Computed values

tetragonal SnSi3 (space group P-4m2, #115), under an applied pressure of 1 GPa / SG4 / theoretical band gap 0.0 eV
CsLiZnTe2 (space group P3m1) / PBEsol (remark: doubtful) / relative permittivity ε_r (electronic contribution, averaged over directions) 6.433 / direction-averaged n(0) 2.536
tetragonal AuGaSe2 (space group P4_2/m, #84), (110) plane strained biaxially by -1% / LDA / theoretical band gap 1.5 eV
W2MoS4Se2 (space group P-6m2) / HSE06+D3(BJ) / theoretical band gap 1.4 eV
hexagonal CsY2TlS4 (space group P-6m2, #187) / HSE06 / enthalpy of formation -1.9 eV per atom
monoclinic Hg8S6TeSe (space group Pm, #6) / HISS+SOC / reciprocal of the direction-averaged inverse hole effective mass 0.162 m_e / energy relative to the composition-weighted average of Hg4S3Se and Hg4S3Te in their Pmn21 forms 2.172 meV per atom
rhombohedral LaAuCuGa (space group R3m, #160) / r2SCAN / phonon resistivity ρ_ph perpendicular to c at T = 300 K 45.04 uOhm cm / phonon-limited resistivity along the c axis at 300 K 181.5 uOhm cm / λ 1.112 / electron MFP at 300 K 3.144 nm
InAl2As2Sb (space group P3m1) / mTASK / reciprocal of the direction-averaged inverse hole effective mass 0.229 m_e
tetragonal LaPtIn3 (space group I4mm, #107), +2% (001) biaxial strain, out-of-plane dimension fixed / HISS / theoretical band gap 0.0 eV
K4SSe (space group R-3m) / PBEsol / enthalpy of formation -1.1 eV per atom
rhombohedral NaBiSTe (space group R3m, #160) / PBEsol (remark: doubtful) / reciprocal of the direction-averaged inverse hole effective mass 0.626 m_e
monoclinic Rb2Li2SnO4 (space group C2/m, #12) / LDA / theoretical minimum vertical band gap 2.853 eV